Simulation summary

Within r²SCAN, the 10 O atoms (those within 4 Å of the defect) at an O vacancy (charge +2; the missing O was bonded to 2 In and 1 Ga; nearest metals In at 2.4 Å, Ga at 2.5 Å, In at 2.6 Å, Ga at 3.2 Å and In at 3.4 Å) in low-density amorphous InGaZnO4 (5.24 g/cm³) (remark: not checked against measurements; a learned potential made the glass; without the cell's charged background, about 0.2 eV higher per unit of positive charge) is found to have an initial-state contribution to the mean oxygen 1s binding-energy shift from the same atoms in the absence of the defect of 0.58 eV.

Within transition-state theory on ωB97M-V//r²SCAN+rVV10, the reaction C2H6ClOSi* + H* → C2H7ClOSi at a full inhibitor layer of dichlorodimethylsilane (bound by SiMe2Cl2 + H* → SiC2H6Cl* + HCl; 2.8 per nm²) on amorphous SiO2 with 4.1 OH per nm² (1.45 nm² cell) (remark: r2SCAN+rVV10 missed its lab check on layers' densities and losses; one patch of a glass that a learned potential made; the slab has a lower form) is found to have an E_a(forward, 250 °C) in the Arrhenius rate law of 1.90 eV, a common logarithm of the forward-reaction rate coefficient in s⁻¹ at 250 °C of -5.7, a log10 of the rate constant of the reverse reaction in s⁻¹ at 250 °C of 11.0, an Arrhenius desorption energy E_des of the gaseous product, T = 250 °C of 0.60 eV and a log10 of the first-order rate constant for desorption of the gaseous product in s⁻¹ at 250 °C of 11.6.